Q: What does r2SCAN+rVV10 give for the (11-2) surface plane of GaAlSe3 (Cc)?
A: The surface energy per unit area is 0.54 J m⁻².

Q: What does r2SCAN+rVV10 give for the (100) surface plane of GeNb2Te2Se2 (P2_1/c)?
A: The surface energy per unit area is 0.14 J m⁻².

Q: What does r2SCAN+rVV10 give for the (310) surface plane of MgAl4As4Te (Cmc2_1)?
A: The surface energy per unit area is 0.78 J m⁻².

Q: What does r2SCAN meta-GGA give for the (0001) surface of Ta3Au2C2 (P-3m1)?
A: The surface energy per unit area is 1.06 J m⁻².

Task: estimate the r2SCAN+rVV10 result for the (100) surface plane of LiAl5Sb4Te2 (Cm).
Answer: surface energy per unit area 0.60 J m⁻²

Task: estimate the r2SCAN meta-GGA result for the (010) surface plane of VSbO5 (P2_12_12_1).
Answer: surface energy per unit area 0.95 J m⁻²

Task: estimate the r2SCAN meta-GGA result for the (001) surface plane of PbIn16Se7S16 (C2) (remark: perhaps lowered by a distortion).
Answer: surface energy per unit area 0.38 J m⁻²

Q: What does r2SCAN+rVV10 give for the (10-12) surface plane of calcium telluride (P6_3/mmc)?
A: The surface energy per unit area is 0.67 J m⁻².

Task: estimate the r2SCAN meta-GGA result for the (01-18) surface plane of Ni3Pt2Ga10 (R-3m) (spin-paired calculation).
Answer: surface energy per unit area 1.16 J m⁻²

Task: estimate the r2SCAN+rVV10 result for the (210) surface plane of RaLaTi2O6 (Pm-3m).
Answer: surface energy per unit area 1.59 J m⁻²

Task: estimate the r2SCAN meta-GGA result for the (100) surface of Mo3NiPt2 (Pmmn) (no spin).
Answer: surface energy per unit area 2.51 J m⁻²

Task: estimate the r2SCAN meta-GGA result for the (100) surface plane of TaNi5Be2 (P4/mmm) (spin-paired calculation).
Answer: surface energy per unit area 2.57 J m⁻²

Task: estimate the r2SCAN+rVV10 result for the (201) surface plane of AcSBr (Pnma).
Answer: surface energy per unit area 0.62 J m⁻²

Q: What does r2SCAN meta-GGA give for the (111) surface of Zr3In (Pm-3n)?
A: The surface energy per unit area is 1.74 J m⁻².

Task: estimate the r2SCAN+rVV10 result for the (010) surface plane of PdPtRu2Te8 (P-1).
Answer: surface energy per unit area 0.66 J m⁻²

Task: estimate the r2SCAN meta-GGA result for the (001) surface of Ni3PtGe4 (Pm) (no spin).
Answer: surface energy per unit area 1.40 J m⁻²

Q: What does r2SCAN+rVV10 give for the (01-12) surface plane of Ga5AlO9 (P-3)?
A: The surface energy per unit area is 1.82 J m⁻².

Task: estimate the r2SCAN meta-GGA result for the (100) surface plane of ZnTeO4 (P2/c).
Answer: surface energy per unit area 0.92 J m⁻²

Task: estimate the r2SCAN meta-GGA result for the (0001) surface plane of Ni3Ga2Ge (P-6m2) (spin-paired calculation).
Answer: surface energy per unit area 1.49 J m⁻²

Q: What does r2SCAN meta-GGA give for the (11-1) surface plane of Ba15GdMnSc15O40 (P1)?
A: The surface energy per unit area is 1.03 J m⁻².

Task: estimate the r2SCAN meta-GGA result for the (011) surface plane of ScTi5N4 (Pmmm).
Answer: surface energy per unit area 2.38 J m⁻²

Task: estimate the r2SCAN meta-GGA result for the (001) surface plane of ZrCuGe2 (P4/nmm).
Answer: surface energy per unit area 1.48 J m⁻²

Q: What does r2SCAN meta-GGA give for the (-111) surface plane of Mg11CdSb6N18 (P1) (remark: may be polar)?
A: The surface energy per unit area is 1.74 J m⁻².

Task: estimate the r2SCAN meta-GGA result for the (10-10) surface plane of rubidium tantalate (P6_3/mmc) (remark: may be polar).
Answer: surface energy per unit area 1.06 J m⁻²

Q: What does r2SCAN meta-GGA give for the (110) surface of MgTa2O4 (Pnnm)?
A: The surface energy per unit area is 1.91 J m⁻².

Task: estimate the r2SCAN+U result for the (10-1) surface of Al3VO6 (P-1).
Answer: surface energy per unit area 1.80 J m⁻²

Q: What does r2SCAN meta-GGA give for the (010) surface of Sr8Sn7AsO24 (P1) (remark: may be polar)?
A: The surface energy per unit area is 1.21 J m⁻².

Task: estimate the r2SCAN meta-GGA result for the (001) surface of Cu3Se2 (P-421m).
Answer: surface energy per unit area 0.41 J m⁻²

Q: What does r2SCAN meta-GGA give for the (100) surface plane of Ag8Ru8O27 (Pm)?
A: The surface energy per unit area is 0.76 J m⁻².

Q: What does r2SCAN meta-GGA give for the (12-32) surface of Lu2CuAl3 (R-3m)?
A: The surface energy per unit area is 1.58 J m⁻².

Q: What does r2SCAN+rVV10 give for the (100) surface of CdAlSiP3 (P21)?
A: The surface energy per unit area is 0.87 J m⁻².

Task: estimate the r2SCAN meta-GGA result for the (001) surface plane of Ba6Pt5Te16 (C2/m).
Answer: surface energy per unit area 0.07 J m⁻²